r2SCAN predicts that orthorhombic NbRuRhCu (No. 47) (in the NbRuNiCu lattice) has an electrical resistivity at 300 K of 24.6 μΩ·cm.

PBEsol predicts that tetragonal TiIr2Al (No. 139) has an electrical resistivity at 300 K of 21.6 μΩ·cm.

PBEsol predicts that L10 VPt has an electrical resistivity at 300 K of 12.1 μΩ·cm.

PBEsol gives WMo2 (Cmme) (remark: doubtful) an electrical resistivity at 300 K of 6.0 μΩ·cm.

r2SCAN predicts that tetragonal RuRhNiAl3 (No. 99) has an electrical resistivity at 300 K of 8.3 μΩ·cm.

r2SCAN gives cubic MgHfAgZn (No. 216) an electrical resistivity at 300 K of 14.4 μΩ·cm.

PBEsol predicts that cubic Ta3Mo5 (No. 229) (in the V3Mo5 lattice) has an electrical resistivity at 300 K of 3.1 μΩ·cm.

PBEsol predicts that tetragonal LaNiCuSi2 (No. 119) (in the ZrNiCuSi2 lattice) has an electrical resistivity at 300 K of 20.8 μΩ·cm.

PBEsol gives hexagonal Nb3C2As (No. 194) an electrical resistivity at 300 K of 55.8 μΩ·cm.

PBEsol predicts that hexagonal Ta4AuC2P (No. 187) has an electrical resistivity at 300 K of 28.4 μΩ·cm.

PBEsol gives tetragonal V3B2 (No. 127) an electrical resistivity at 300 K of 9.1 μΩ·cm. In the lab, it shows a resistivity of 19 μΩ cm.

r2SCAN predicts that hexagonal Ti2SnN (No. 194) has an electrical resistivity at 300 K of 27.7 μΩ·cm.

r2SCAN predicts that rhombohedral YZr2 (No. 166) has an electrical resistivity at 300 K of 114.0 μΩ·cm.

PBEsol predicts that orthorhombic ScCu4Ga (No. 65) (in the YCu4Ga lattice) has an electrical resistivity at 300 K of 16.7 μΩ·cm.

r2SCAN gives trigonal LaMgZn2Al2 (No. 164) an electrical resistivity at 300 K of 31.1 μΩ·cm.

PBEsol predicts that orthorhombic TaMoAs2 (No. 44) (under biaxial strain of +1% in the (100) plane) has an electrical resistivity at 300 K of 25.9 μΩ·cm.